Calculated properties

Compound	Symmetry	System	Theory	Result
orthorhombic CaTiO₃	Pnma	-	r²SCAN	computed Kane energy of the transition across the least direct gap 0.55 eV
ScAlNb2N4	P-3m1	-	r²SCAN+rVV10	computed Kane energy of the transition across the least direct gap 4.53 eV
Rb2CuTaS4	Fddd	-	r²SCAN+rVV10	computed Kane energy of the transition across the least direct gap 0.48 eV
Na2CuAs	Cmcm	-	r²SCAN+rVV10	computed Kane energy of the transition across the least direct gap 0.67 eV
NaNbTe₂	R3m	-	r²SCAN+rVV10	computed Kane energy of the transition across the least direct gap 1.85 eV
Zn(HCO₂)(OH)	Cc	gap: HSE06, wavelength: 589, thickness: 500	r²SCAN	computed Kane energy of the transition across the least direct gap 0.67 eV
Na₃Li₂Ge₂S₅	P-1	gap: HSE06, wavelength: 589, thickness: 500	r²SCAN	computed Kane energy of the transition across the least direct gap 1.09 eV
Na3Hg6Sn4F23	Cm	-	r²SCAN	computed Kane energy of the transition across the least direct gap 1.56 eV
GeAs2Te4	R-3m	-	r²SCAN	computed Kane energy of the transition across the least direct gap 5.62 eV; computed height of the onset of absorption above the band gap 0.18 eV
K₃Au₃As₂	R-3m	-	r²SCAN	computed Kane energy of the transition across the least direct gap 3.65 eV
BaP₈	P-1	gap: HSE06, wavelength: 589, thickness: 500	r²SCAN	computed Kane energy of the transition across the least direct gap 0.37 eV
Rb₂Se₃	Cmc2₁	-	r²SCAN+rVV10	computed Kane energy of the transition across the least direct gap 0.23 eV
NaMg₂TcN₄	Pmn2₁	-	r²SCAN	computed Kane energy of the transition across the least direct gap 0.48 eV
Be(BF₄)F	Cc	gap: HSE06, wavelength: 150, thickness: 500	r²SCAN+rVV10	computed Kane energy of the transition across the least direct gap 0.11 eV
rhombohedral Sb₂Te₃	R-3m	-	r²SCAN+D4	computed Kane energy of the transition across the least direct gap 0.60 eV; computed height of the onset of absorption above the band gap 0.17 eV
AgLaOTe	P4/nmm	-	r²SCAN	computed Kane energy of the transition across the least direct gap 3.62 eV; computed height of the onset of absorption above the band gap 0.10 eV
CsBr₄Cl	Pnma	-	r²SCAN+rVV10	computed Kane energy of the transition across the least direct gap 0.00 eV
SnWO₄	I4₁/a	-	r²SCAN	computed Kane energy of the transition across the least direct gap 2.64 eV
LaOBr₃	Cmc2₁	-	r²SCAN+rVV10	computed Kane energy of the transition across the least direct gap 0.00 eV
SrSbSe₂F	P2₁/c	-	r²SCAN+rVV10	computed Kane energy of the transition across the least direct gap 0.04 eV
Hg₃Sb₂O₂F₈	P-1	-	r²SCAN+rVV10	computed Kane energy of the transition across the least direct gap 3.75 eV
SrAsBr	P21/m	gap: HSE06, wavelength: 589, thickness: 500	r²SCAN+rVV10	computed Kane energy of the transition across the least direct gap 0.00 eV
I-Cu₂MoS₄	-	-	r²SCAN+rVV10	computed Kane energy of the transition across the least direct gap 0.38 eV
ordered Rb₀.₇₅K₀.₂₅Te	P-6m2	-	r²SCAN	computed Kane energy of the transition across the least direct gap 0.00 eV
NbBr₄	C2/m	-	r²SCAN+D4	computed Kane energy of the transition across the least direct gap 0.02 eV
SrHgTeS	Cmc2₁	-	r²SCAN	computed Kane energy of the transition across the least direct gap 2.74 eV; computed height of the onset of absorption above the band gap 0.03 eV
GaS	R-3m	-	r²SCAN+rVV10	computed Kane energy of the transition across the least direct gap 2.44 eV
Ca₆Ga₇Nb₃O₂₄	R-3c	-	r²SCAN	computed Kane energy of the transition across the least direct gap 0.00 eV
LuInF₆	Fm-3m	gap: HSE06, wavelength: 300, thickness: 500	r²SCAN	computed Kane energy of the transition across the least direct gap 1.23 eV
CdInGaTe₄	I-4	-	r²SCAN+rVV10	computed Kane energy of the transition across the least direct gap 7.53 eV; computed height of the onset of absorption above the band gap 0.07 eV
ScTa2O2N3	Cmcm	-	r²SCAN	computed Kane energy of the transition across the least direct gap 1.67 eV
Mg2PaN3	C2/m	-	r²SCAN	computed Kane energy of the transition across the least direct gap 0.00 eV